| Crystal | System | Functional | Remark | Result |
|---|---|---|---|---|
| Ge(100)-2×1 saturated with one OH and one H per dimer (OH groups aligned on one side of the row) | band of the C-H stretch of CH2 bonded to C and N (the higher in wavenumber of 2 such; one mode per cell) at the reacting site after the step O-H* + Hf(NEtMe)4 → O-Hf(NEtMe)3* + HNEtMe, 1.3 nm² cell | GGA-PBEsol | not checked against measurements; the product may have lower forms | IR band intensity per simulation cell (electric field along the surface normal) 1.3 km/mol |
| GaN(10$\bar{1}$0) passivated with one NH$_{2}$ group on every outermost Ga and one H atom on every outermost N | band of the rock of CH3 bonded to Si (the 3rd highest in wavenumber of 3 such; one mode per cell) at the reacting site after the step N-H* + SiMe3(NMe2) → N-SiMe3* + HNMe2, 1.0 nm² cell | GGA-PBEsol | not checked against measurements; another conformer than in r2SCAN+rVV10; the product may have lower forms | IR band intensity per simulation cell (electric field along the surface normal) 0.0 km/mol |
| OH-terminated α-cristobalite SiO$_{2}$(101) with 4.9 single Si-OH groups per nm² | band of the C-C stretch of CH bonded to two C and Hf (mixed with the rock of CH3 bonded to N; the lower in wavenumber of 2 such; one mode per cell) at the reacting site before the step O-Hf(C5H5)(NMe2)2* → O-HfH(C5H5)(NMe2)* + MeN=CH2 (earlier: HfCp(NMe2)3 binds at O-H and loses NMe2 as HNMe2), 1.6 nm² cell | rev-vdW-DF2 | not checked against measurements | IR band intensity per simulation cell (electric field along the surface normal) 0.6 km/mol |
| Si(111)–OH at 100% coverage of the Si atop sites | band of the umbrella of CH3 bonded to Si (3 modes per cell) at the reacting site after the step O-H* + SiMe3(NMe2) → O-SiMe3* + HNMe2, 1.2 nm² cell | rev-vdW-DF2 | not checked against measurements; an idealized termination; the product may have lower forms | IR band intensity per simulation cell (electric field along the surface normal) 19 km/mol |
| OH-terminated amorphous InGaZnO$_{4}$ (6.9 OH nm⁻²) | band of the bend of OH bonded to Ga and In (one mode per cell) at the reacting site before the step O-H* + SiH3(NiPr2) → O-SiH3* + HNiPr2, 1.2 nm² cell | GGA-PBEsol | not checked against measurements; one small patch, and a learned potential made the glass; rough, from few k-points | total in-plane IR intensity per cell (both components added) 140 km/mol |
| β-Si$_{3}$N$_{4}$(10$\bar{1}$0) (NH$_{2}$: 4.5 nm⁻², NH: 4.5 nm⁻²) | band of the symmetric N-H stretch of weakly hydrogen-bonded NH2 bonded to Si (one mode per cell) at the reacting site after the step N-H* + Hf(NMe2)4 → N-Hf(NMe2)3* + HNMe2, 1.3 nm² cell | GGA-PBEsol | not checked against measurements; the product may have lower forms; rough, from few k-points | total in-plane IR intensity per cell (both components added) 160 km/mol |
| pristine Ru(0001) | band of the C-H stretch of CH3 bonded to N (the higher in wavenumber of 2 such; 2 modes per cell) at the reacting site before the step NMe2* → MeN=CH2* + H* (earlier: NMe2 is adsorbed alone), 1.0 nm² cell | r2SCAN+rVV10 | not checked against measurements | IR band intensity per simulation cell (electric field along the surface normal) 52 km/mol |
| pristine Ir(111) | band of the rock of CH3 bonded to N (the 3rd highest in wavenumber of 3 such; 5 modes per cell) at the reacting site after the step Ti(NMe2)4 → Ti(NMe2)3* + NMe2*, 1.0 nm² cell | GGA-PBEsol | not checked against measurements; the product may have lower forms | IR band intensity per simulation cell (electric field along the surface normal) 1.4 km/mol |